A Zn atom (bonded to 4 O; 2.85 Å from the defect) at an O vacancy holding two H (charge 0; as two H on metals; the missing O was bonded to 4 Zn; nearest metals Zn at 2.0 Å, Zn at 2.1 Å, Zn at 2.4 Å, Zn at 2.8 Å and Zn at 2.9 Å) in amorphous ternary oxide containing gallium and zinc in a mole ratio of 1 to 5 was studied in HSE06 on r²SCAN geometries (remark: such values missed their lab check; a learned potential made the glass; includes a lasting rearrangement of the glass), where its ⁶⁷Zn NMR quadrupolar coupling parameter C_Q equals -22.2 MHz.
Within HSE06 on r²SCAN geometries, a Zn atom (bonded to 4 O; 3.62 Å from the defect) at an O vacancy with one H 4.0 Å away (charge -1; as H on metal; the missing O was bonded to 4 Zn; the metals nearest to the vacant site are In at 1.9 Å, Zn at 2.0 Å, Zn at 2.0 Å, Zn at 2.0 Å and In at 3.2 Å) in amorphous ternary oxide containing indium and zinc in a mole ratio of 1 to 5 (remark: such values missed their lab check; a learned potential made the glass; it may ionize in a larger cell; metals trap two of the electrons, and in HSE06 such forms are almost never as stable as charge +1) is found to have a ⁶⁷Zn NMR quadrupolar coupling parameter C_Q of -11.5 MHz.